Relaxed structures from a DFT study of the etch step (*O)SiF3 + HF(g) → *OH + SiF4(g) (HF breaking the last Si-O back bond; once the site has reacted with 2 HF) on amorphous SiO2 with 4.1 F per nm²

They can include metastable forms, forms that only their symmetry keeps from distorting, and reference structures, such as a clean host or a free molecule. Many lattices were held, and may come from another functional. Learned potentials proposed many of the starting structures, and made any amorphous part.

A slab (9 F, 9 H, 54 O and 29 Si atoms), relaxed in r2SCAN+rVV10 with the first 34 atoms held:
101
Lattice="12.0481 0 0 -0.1842 12.0409 0 0 0 25" pbc="T T F"
H 6.495 8.504 6
H 1.397 2.37 6.221
H 5.891 4.253 6.189
H 11.44 11.547 6.235
O 0.269 11.591 6.618
O 0.771 2.226 6.933
O 8.161 3.645 7.092
H 10.633 4.226 7.212
Si 6.606 3.958 7.436
Si 6.571 8.685 7.449
Si 0.771 0.764 7.654
O 7.192 10.182 7.744
H 2.94 4.14 7.884
Si 9.444 3.98 8.027
O 5.941 2.668 8.148
O 7.549 7.546 8.092
O 5.076 8.57 8.086
O 2.237 0.405 8.21
O 6.488 5.182 8.481
O 9.145 0.083 8.704
O 11.695 0.874 8.784
O 9.067 5.368 8.81
O 3.884 10.753 8.875
O 9.703 2.679 8.951
Si 7.654 6.183 8.968
Si 7.948 10.878 9.001
Si 3.326 0.06 9.347
Si 10.2 1.178 9.301
Si 4.285 9.267 9.312
O 8.806 9.659 9.647
O 2.968 8.441 9.835
O 6.863 11.426 10.101
O 5.329 9.28 10.562
O 2.308 11.819 10.685
Si 2.943 4.277 9.353
O 2.992 5.872 9.508
Si 5.337 2.516 9.636
O 4.485 1.144 9.658
O 4.306 3.693 10.011
O 1.696 3.601 10.174
O 7.346 6.48 10.526
O 6.601 2.665 10.632
Si 2.875 7.029 10.603
O 10.254 1.047 10.906
Si 9.281 9.534 11.195
O 1.458 6.795 11.357
O 10.836 9.884 11.373
O 4.165 7.057 11.594
Si 1.264 3.263 11.716
Si 7.16 11.543 11.71
O 11.699 3.088 11.786
O 9.007 8.055 11.772
O 9.03 3.155 11.897
Si 7.684 7.145 11.949
Si 4.984 8.431 11.941
Si 10.363 2.208 12.037
Si 7.517 2.554 11.957
Si 2.045 0.286 12.145
O 8.412 10.59 12.052
O 7.743 0.983 12.176
O 2.012 1.909 12.217
O 0.348 11.801 12.306
O 6.436 8.011 12.524
O 1.686 4.527 12.665
Si 11.658 10.414 12.656
Si 1.235 6.083 12.8
O 5.985 11.153 12.756
O 4.003 9.302 12.873
O 8.026 6.003 13.041
O 0.634 9.231 13.048
O 6.744 3.252 13.184
O 2.766 11.628 13.282
O 11.745 6.132 13.361
O 10.403 1.491 13.48
F 4.705 4.726 13.716
F 4.429 2.208 13.812
O 2.033 7.058 13.84
O 10.671 10.839 13.878
Si 3.435 10.326 13.991
Si 5.433 3.382 14.082
Si 1.315 8.454 14.31
Si 6.073 11.285 14.393
Si 10.635 0.28 14.513
Si 8.477 5.882 14.568
O 6.662 0.705 14.925
F 8.802 4.386 14.906
Si 11.336 6.608 14.87
O 9.736 6.809 14.936
O 2.371 9.505 14.918
F 7.159 10.241 14.907
O 4.623 10.865 14.937
F 4.909 7.727 15.122
H 7.602 0.824 15.152
F 11.927 0.639 15.345
H 5.686 7.247 15.291
O 0.08 7.97 15.268
O 9.334 0.214 15.485
F 7.263 6.322 15.489
F 5.804 3.467 15.598
H 8.908 11.373 15.791
F 11.728 5.474 15.888

A slab (9 F, 9 H, 54 O and 29 Si atoms), relaxed in r2SCAN+rVV10 with the first 34 atoms held:
101
Lattice="12.0481 0 0 -0.1842 12.0409 0 0 0 25" pbc="T T F"
H 6.495 8.504 6
H 1.397 2.37 6.221
H 5.891 4.253 6.189
H 11.44 11.547 6.235
O 0.269 11.591 6.618
O 0.771 2.226 6.933
O 8.161 3.645 7.092
H 10.633 4.226 7.212
Si 6.606 3.958 7.436
Si 6.571 8.685 7.449
Si 0.771 0.764 7.654
O 7.192 10.182 7.744
H 2.94 4.14 7.884
Si 9.444 3.98 8.027
O 5.941 2.668 8.148
O 7.549 7.546 8.092
O 5.076 8.57 8.086
O 2.237 0.405 8.21
O 6.488 5.182 8.481
O 9.145 0.083 8.704
O 11.695 0.874 8.784
O 9.067 5.368 8.81
O 3.884 10.753 8.875
O 9.703 2.679 8.951
Si 7.654 6.183 8.968
Si 7.948 10.878 9.001
Si 3.326 0.06 9.347
Si 10.2 1.178 9.301
Si 4.285 9.267 9.312
O 8.806 9.659 9.647
O 2.968 8.441 9.835
O 6.863 11.426 10.101
O 5.329 9.28 10.562
O 2.308 11.819 10.685
Si 2.937 4.273 9.349
O 2.966 5.869 9.505
Si 5.335 2.521 9.641
O 4.482 1.147 9.656
O 4.301 3.7 10.002
O 1.696 3.583 10.167
O 7.36 6.473 10.532
Si 2.866 7.027 10.598
O 6.582 2.681 10.655
O 10.256 1.017 10.902
Si 9.284 9.542 11.195
O 1.448 6.811 11.356
O 10.844 9.883 11.371
O 4.163 7.05 11.582
Si 1.259 3.25 11.706
Si 7.163 11.554 11.71
O 11.705 3.046 11.775
O 9.01 8.064 11.771
O 9.059 3.144 11.872
Si 4.991 8.419 11.928
Si 10.366 2.178 12.03
Si 7.527 2.572 11.957
Si 7.694 7.146 11.954
O 8.42 10.602 12.05
Si 2.049 0.283 12.146
O 7.747 0.994 12.165
O 2.027 1.91 12.227
O 0.349 11.804 12.308
O 6.435 8.004 12.518
O 1.64 4.529 12.648
Si 11.664 10.411 12.654
Si 1.21 6.087 12.788
O 5.99 11.154 12.756
O 4.029 9.258 12.91
O 8.047 6.044 13.081
O 0.645 9.233 13.052
O 6.79 3.32 13.181
O 2.76 11.597 13.276
F 4.344 4.463 13.391
O 11.722 6.159 13.35
O 10.388 1.476 13.484
F 4.595 1.882 13.453
O 2.027 7.044 13.838
O 10.679 10.828 13.881
H 7.34 3.503 13.954
Si 3.443 10.313 13.993
Si 4.394 3.19 14.298
Si 1.313 8.444 14.312
Si 6.097 11.249 14.394
Si 10.661 0.271 14.515
Si 8.375 6.045 14.645
Si 11.334 6.602 14.874
O 2.388 9.479 14.924
F 7.155 10.157 14.865
O 4.634 10.846 14.937
O 6.721 0.629 14.986
F 2.991 3.045 14.984
O 9.743 6.807 14.993
F 8.486 4.525 15.083
H 7.666 0.725 15.201
F 11.975 0.636 15.308
O 0.085 7.963 15.276
O 9.389 0.205 15.526
F 5.431 3.372 15.455
F 7.217 6.686 15.479
F 11.754 5.448 15.859
H 9.009 11.374 15.888

A slab (9 F, 9 H, 54 O and 29 Si atoms), relaxed in r2SCAN+rVV10 with the first 34 atoms held:
101
Lattice="12.0481 0 0 -0.1842 12.0409 0 0 0 25" pbc="T T F"
H 6.495 8.504 6
H 1.397 2.37 6.221
H 5.891 4.253 6.189
H 11.44 11.547 6.235
O 0.269 11.591 6.618
O 0.771 2.226 6.933
O 8.161 3.645 7.092
H 10.633 4.226 7.212
Si 6.606 3.958 7.436
Si 6.571 8.685 7.449
Si 0.771 0.764 7.654
O 7.192 10.182 7.744
H 2.94 4.14 7.884
Si 9.444 3.98 8.027
O 5.941 2.668 8.148
O 7.549 7.546 8.092
O 5.076 8.57 8.086
O 2.237 0.405 8.21
O 6.488 5.182 8.481
O 9.145 0.083 8.704
O 11.695 0.874 8.784
O 9.067 5.368 8.81
O 3.884 10.753 8.875
O 9.703 2.679 8.951
Si 7.654 6.183 8.968
Si 7.948 10.878 9.001
Si 3.326 0.06 9.347
Si 10.2 1.178 9.301
Si 4.285 9.267 9.312
O 8.806 9.659 9.647
O 2.968 8.441 9.835
O 6.863 11.426 10.101
O 5.329 9.28 10.562
O 2.308 11.819 10.685
Si 2.942 4.276 9.349
O 2.967 5.872 9.5
Si 5.335 2.521 9.636
O 4.481 1.149 9.658
O 4.31 3.706 10.006
O 1.709 3.584 10.173
O 7.348 6.478 10.523
O 6.587 2.68 10.646
Si 2.863 7.027 10.596
O 10.26 1.048 10.905
Si 9.271 9.533 11.202
O 1.45 6.803 11.36
O 10.819 9.902 11.405
O 4.161 7.043 11.58
Si 1.279 3.26 11.717
Si 7.147 11.534 11.711
O 11.713 3.097 11.769
O 9.006 8.051 11.772
O 9.032 3.15 11.863
Si 4.993 8.411 11.93
Si 10.375 2.22 12.027
Si 7.526 2.547 11.951
Si 7.695 7.124 11.955
Si 2.045 0.281 12.147
O 8.397 10.583 12.057
O 7.725 0.976 12.174
O 2.029 1.908 12.232
O 0.346 11.809 12.31
O 6.43 7.971 12.52
O 1.706 4.532 12.657
Si 11.626 10.444 12.692
O 5.967 11.124 12.74
Si 1.236 6.083 12.801
O 4.03 9.245 12.92
O 8.053 5.968 13.017
O 0.593 9.253 13.093
O 6.774 3.239 13.209
O 2.768 11.596 13.268
O 11.753 6.115 13.372
O 10.424 1.525 13.474
O 2.03 7.07 13.837
F 4.637 1.905 13.903
O 10.653 10.911 13.912
Si 3.435 10.309 13.995
F 4.648 4.439 14.075
Si 5.533 3.156 14.2
Si 1.289 8.453 14.327
Si 6.122 11.088 14.38
Si 10.735 0.362 14.547
F 9.195 4.216 14.547
Si 8.592 5.671 14.491
F 7.037 9.856 14.755
Si 11.343 6.567 14.892
O 2.372 9.489 14.926
O 4.63 10.841 14.937
O 6.948 0.386 14.99
O 9.738 6.706 14.957
H 7.902 0.312 15.22
F 0.078 0.714 15.214
O 0.071 7.942 15.288
F 7.388 5.704 15.498
O 9.567 0.328 15.666
F 6.036 3.088 15.696
F 11.786 5.439 15.899
H 9.405 1.127 16.2
H 7.548 2.578 16.474
F 8.383 2.437 16.871

A slab (9 F, 9 H, 54 O and 29 Si atoms), relaxed in r2SCAN+rVV10 with the first 34 atoms held:
101
Lattice="12.0481 0 0 -0.1842 12.0409 0 0 0 25" pbc="T T F"
H 6.495 8.504 6
H 1.397 2.37 6.221
H 5.891 4.253 6.189
H 11.44 11.547 6.235
O 0.269 11.591 6.618
O 0.771 2.226 6.933
O 8.161 3.645 7.092
H 10.633 4.226 7.212
Si 6.606 3.958 7.436
Si 6.571 8.685 7.449
Si 0.771 0.764 7.654
O 7.192 10.182 7.744
H 2.94 4.14 7.884
Si 9.444 3.98 8.027
O 5.941 2.668 8.148
O 7.549 7.546 8.092
O 5.076 8.57 8.086
O 2.237 0.405 8.21
O 6.488 5.182 8.481
O 9.145 0.083 8.704
O 11.695 0.874 8.784
O 9.067 5.368 8.81
O 3.884 10.753 8.875
O 9.703 2.679 8.951
Si 7.654 6.183 8.968
Si 7.948 10.878 9.001
Si 3.326 0.06 9.347
Si 10.2 1.178 9.301
Si 4.285 9.267 9.312
O 8.806 9.659 9.647
O 2.968 8.441 9.835
O 6.863 11.426 10.101
O 5.329 9.28 10.562
O 2.308 11.819 10.685
Si 2.935 4.276 9.351
O 2.975 5.872 9.5
Si 5.331 2.52 9.636
O 4.484 1.146 9.655
O 4.3 3.698 10.007
O 1.694 3.595 10.174
O 7.347 6.485 10.523
Si 2.87 7.027 10.597
O 6.577 2.678 10.655
O 10.262 1.039 10.903
Si 9.275 9.532 11.198
O 1.459 6.798 11.363
O 10.83 9.888 11.373
O 4.169 7.049 11.579
Si 1.262 3.26 11.717
Si 7.155 11.546 11.711
O 9.038 3.15 11.846
O 11.699 3.089 11.785
O 9.009 8.053 11.776
Si 4.998 8.414 11.931
Si 10.366 2.204 12.034
Si 7.531 2.558 11.951
Si 7.698 7.127 11.958
Si 2.041 0.283 12.142
O 8.396 10.581 12.055
O 7.742 0.987 12.173
O 2.005 1.905 12.22
O 0.347 11.799 12.305
O 6.438 7.983 12.528
O 1.694 4.525 12.663
Si 11.649 10.417 12.657
Si 1.238 6.079 12.803
O 5.973 11.174 12.758
O 4.039 9.257 12.915
O 8.053 5.969 13.017
O 0.634 9.237 13.043
O 6.804 3.274 13.212
O 2.772 11.607 13.265
O 11.754 6.127 13.367
O 10.393 1.483 13.47
F 4.472 2.146 13.502
F 4.65 4.678 13.515
O 2.035 7.06 13.845
Si 5.379 3.353 13.924
O 10.665 10.839 13.877
Si 3.436 10.315 13.987
Si 1.299 8.454 14.307
F 9.377 4.225 14.414
Si 6.058 11.324 14.394
Si 10.608 0.279 14.517
Si 8.657 5.621 14.455
O 6.586 0.761 14.912
Si 11.348 6.587 14.885
O 2.374 9.492 14.916
F 7.159 10.305 14.92
O 4.62 10.852 14.939
O 9.741 6.714 14.952
H 7.484 0.952 15.24
F 11.9 0.644 15.348
O 0.063 7.976 15.261
O 9.306 0.192 15.472
F 5.519 3.393 15.491
F 7.476 5.533 15.487
H 8.847 11.342 15.716
F 11.814 5.482 15.905
H 7.104 3.04 16.38
F 7.955 2.677 16.466

A slab (9 F, 9 H, 54 O and 29 Si atoms), relaxed in r2SCAN+rVV10 with the first 34 atoms held:
101
Lattice="12.0481 0 0 -0.1842 12.0409 0 0 0 25" pbc="T T F"
H 6.495 8.504 6
H 1.397 2.37 6.221
H 5.891 4.253 6.189
H 11.44 11.547 6.235
O 0.269 11.591 6.618
O 0.771 2.226 6.933
O 8.161 3.645 7.092
H 10.633 4.226 7.212
Si 6.606 3.958 7.436
Si 6.571 8.685 7.449
Si 0.771 0.764 7.654
O 7.192 10.182 7.744
H 2.94 4.14 7.884
Si 9.444 3.98 8.027
O 5.941 2.668 8.148
O 7.549 7.546 8.092
O 5.076 8.57 8.086
O 2.237 0.405 8.21
O 6.488 5.182 8.481
O 9.145 0.083 8.704
O 11.695 0.874 8.784
O 9.067 5.368 8.81
O 3.884 10.753 8.875
O 9.703 2.679 8.951
Si 7.654 6.183 8.968
Si 7.948 10.878 9.001
Si 3.326 0.06 9.347
Si 10.2 1.178 9.301
Si 4.285 9.267 9.312
O 8.806 9.659 9.647
O 2.968 8.441 9.835
O 6.863 11.426 10.101
O 5.329 9.28 10.562
O 2.308 11.819 10.685
Si 2.934 4.275 9.351
O 2.976 5.872 9.5
Si 5.331 2.52 9.636
O 4.484 1.145 9.656
O 4.298 3.697 10.007
O 1.692 3.596 10.175
O 7.348 6.485 10.524
Si 2.871 7.027 10.597
O 6.577 2.681 10.653
O 10.261 1.039 10.903
Si 9.276 9.533 11.198
O 1.46 6.799 11.362
O 10.831 9.89 11.372
O 4.17 7.049 11.58
Si 1.263 3.26 11.718
Si 7.155 11.545 11.711
O 9.038 3.15 11.849
O 11.7 3.083 11.792
O 9.011 8.054 11.776
Si 4.999 8.415 11.931
Si 10.364 2.202 12.036
Si 7.531 2.559 11.95
Si 7.699 7.128 11.958
Si 2.042 0.284 12.142
O 8.399 10.584 12.054
O 7.74 0.987 12.171
O 2.01 1.906 12.22
O 0.346 11.803 12.305
O 6.439 7.985 12.528
O 1.69 4.527 12.663
Si 11.652 10.418 12.656
Si 1.236 6.082 12.801
O 5.974 11.171 12.757
O 4.039 9.258 12.915
O 8.053 5.971 13.018
O 0.639 9.239 13.039
O 6.801 3.272 13.211
O 2.772 11.608 13.265
O 11.75 6.134 13.361
O 10.381 1.479 13.472
F 4.479 2.126 13.524
F 4.641 4.661 13.532
O 2.033 7.061 13.845
Si 5.382 3.341 13.934
O 10.669 10.838 13.879
Si 3.439 10.317 13.988
Si 1.3 8.457 14.306
F 9.349 4.229 14.439
Si 6.069 11.304 14.393
Si 10.623 0.28 14.517
Si 8.646 5.633 14.464
O 6.624 0.732 14.923
Si 11.347 6.592 14.88
O 2.375 9.494 14.915
F 7.154 10.263 14.904
O 4.623 10.856 14.939
O 9.74 6.719 14.954
H 7.536 0.893 15.231
F 11.932 0.643 15.323
O 0.06 7.982 15.256
O 9.335 0.205 15.493
F 5.537 3.377 15.5
F 7.461 5.576 15.492
F 11.821 5.486 15.895
H 8.949 11.378 15.858
H 7.086 2.991 16.396
F 7.947 2.672 16.538
